Q: What does r2SCAN+rVV10 give for a free-standing (111) film of 5 cation layers cut from polar orthorhombic (Pca21) Hf0.5Zr0.5O2 (polar axis c, Hf and Zr in alternate planes, with 2 × (O replaced by 2 F) on each face per 45 Å² cell) (remark: not checked against measurements; includes the effect of the field from its faces' net charge)?
A: The excess stress per face along the cell's 7.14 Å edge (positive if tensile) is 1.10 N/m, the excess stress per face perpendicular to the cell's 7.14 Å edge (positive if tensile) is 1.68 N/m and the magnitude of the shear excess stress per face along the cell's 7.14 Å edge is 0.72 N/m.